{"compound": "decomposition of adsorbed cyclo[CH₂CH₂CH₂CH₂CH₂CH₂CH₂CH] to adsorbed cyclo[CH₂CH₂CH₂CH₂CH₂CH₂CHCH] and adsorbed H on Si-terminated IrSi(011) (cell axes b < a < c)", "method": "rev-vdW-DF2", "remark": "this method missed its lab check", "transition-state energy relative to the adsorbed reactant [eV]": 0.96}
{"compound": "the gas-phase ion-pair formation e⁻ + GeH(NMe2) → GeH⁺ + NMe2⁻ + e⁻", "method": "B2GP-PLYP-D3(BJ)//ωB97X-D3(BJ)", "remark": "not checked against measurements", "0 K thermochemical threshold energy [eV]": 10.67}
{"compound": "calcium and vanadium co-doped zinc blende AlN, 33.3 at.% Ca and 16.7 at.% V on the cation sublattice", "system": "stress-free, one quasi-random Al24Ca16V8N48 cell", "method": "DFT-LDA", "remark": "not checked against measurements", "a-axis lattice constant [Å]": 4.610}
{"compound": "AlMe2(OiPr) adsorbed on bare Mo(110)", "system": "coverage 0.89 per nm², reacted: split into AlC4H10O (on Mo) and CH3 (on Mo), 1 Al-C bond opened", "method": "vdW-DF2", "remark": "the same calculation in r2SCAN+rVV10 missed its lab check; counts from the monomer, though the vapour can be largely dimers; other products may be lower", "reactive adsorption energy E_ads vs. gas-phase adsorbate (more negative = stronger binding) [eV]": -1.67}
{"compound": "zirconium-doped wurtzite AlN (6.25% of the cation sites) with 2.08% compensating cation vacancies", "system": "stress-free, one quasi-random Al44Zr3N48 cell, single domain", "method": "r²SCAN+rVV10", "remark": "not checked against measurements", "piezoelectric constant e33 [C m⁻²]": 2.09, "piezoelectric constant e31 [C m⁻²]": -0.62, "piezoelectric constant e15 [C m⁻²]": -0.28, "e31,f [C m⁻²]": -1.35}
{"compound": "a-InGaZnO₄ at a low density of 5.53 g/cm³", "system": "In atom (bonded to 5 O; 3.38 Å from the defect) at interstitial H (charge -1; as a hydroxyl; nearest metals Zn at 2.4 Å, Ga at 2.5 Å, In at 2.5 Å, In at 2.8 Å and Ga at 3.2 Å)", "method": "HSE06 on r²SCAN geometries", "remark": "such values missed their lab check, which had only other elements; a learned potential made the glass; metals trap two of the electrons, and in HSE06 such forms are almost never as stable as charge +1; includes a lasting rearrangement of the glass", "indium-115 quadrupolar coupling C_Q [MHz]": 274}
{"compound": "delafossite CoPtO₂", "system": "r2SCAN structure", "method": "r2SCAN meta-GGA", "mean Fermi velocity vF [×10⁵ m/s]": 10.5}
{"compound": "CH₃CHNCH₃ adsorbed on the (010) surface of ScSi with mixed Sc/Si termination (lattice parameters c < a < b)", "method": "optB88-vdW//rev-vdW-DF2", "remark": "the same calculation in rev-vdW-DF2 missed its lab check on binding energies; the program warned about an electronic state", "harmonic free energy of adsorption at 10 Pa and 200 °C [eV]": -0.39, "harmonic free energy of adsorption at 10 Pa and 300 °C [eV]": -0.13, "harmonic free energy of adsorption at 10 Pa and 400 °C [eV]": 0.14}
{"compound": "gaseous Si(NMe2)2(OEt)", "system": "name: bis(dimethylamido)(ethoxo)silicon", "method": "ωB97X-D3(BJ)", "highest dimethylamido-group spin population (Hirshfeld)": 0.13, "integrated Hirshfeld spin density on the ethoxo ligand": 0.10}
{"compound": "Te impurity at the Σ5 (210)[001] symmetric tilt grain boundary in face-centered cubic Ag", "system": "one solute atom per 0.75 nm²", "method": "RPBE", "remark": "only its sign in r2SCAN was checked against measurements", "Δ(2γ_int) per solute atom in the Rice-Wang model, solute at its most stable site on either fracture surface (negative = embrittling) [eV]": -0.91}
{"compound": "protonolysis reaction TiI₄(g) + CH₃OH(g) → Ti(CH₃O)I₃(g) + HI(g)", "method": "PBE0-D3(BJ)//ωB97X-D3(BJ)", "remark": "the same calculation in ωB97M-V missed its lab check on activation energies", "ΔH‡(298 K) relative to separated reactants on the singlet surface [kJ mol⁻¹]": 17.3}
{"compound": "gas-phase dissociative electron attachment e⁻ + BCl(NEt2) → BCl + NEt2⁻", "method": "ωB97M-V//ωB97X-D3(BJ)", "remark": "not checked against measurements", "0 K thermochemical threshold energy [eV]": 2.86}
{"compound": "+2 charge state of a peroxide created by self-trapping of holes in a-In-Zn-O (In-to-Zn ratio of 1 to 2)", "system": "mean over sites at the top of the valence band, Fermi level at the conduction band minimum, against the perfect film", "method": "HSE06 hybrid DFT", "remark": "a learned potential made the glass; not checked against measurements, and a related check on crystals missed", "energy required to form the defect in charge state +2 [eV]": 2.76}
{"compound": "amorphous InGaZnO_x (In/Ga/Zn molar ratio 1/3/2)", "system": "O atom (bonded to 2 Ga and 1 Zn; 3.39 Å from the defect) at interstitial H (charge -1; as H on metal; nearest metals Zn at 1.8 Å, In at 1.8 Å, Ga at 2.6 Å, Zn at 2.9 Å and Zn at 3.0 Å)", "method": "LAK on r²SCAN geometries", "remark": "such values missed their lab check; a learned potential made the glass; usually not the lowest form at this charge", "¹⁷O quadrupole coupling C_Q (eQV_zz/h) [MHz]": 5.03}
{"compound": "amorphous In-Ga-Zn oxide (In:Ga:Zn = 4:1:1)", "system": "O atom (bonded to 2 In and 1 Ga; 1.77 Å from the defect) at interstitial H (charge +1; as a hydroxyl; nearest metals Ga at 2.4 Å, In at 2.6 Å, In at 2.6 Å, In at 2.9 Å and Ga at 3.2 Å)", "method": "HSE06 on r²SCAN geometries", "remark": "such values missed their lab check; a learned potential made the glass", "¹⁷O quadrupole coupling C_Q (eQV_zz/h) [MHz]": 3.78}
{"compound": "gaseous Mo(OtBu)5", "method": "PBE0-D3(BJ)", "min. d(Mo-O) (central atom–ligand) [Å]": 1.817, "longest molybdenum-oxygen distance from centre to ligand [Å]": 1.931, "IAO charge on the central Mo [e]": 1.75, "q_Bader(Mo), central atom [e]": 2.62}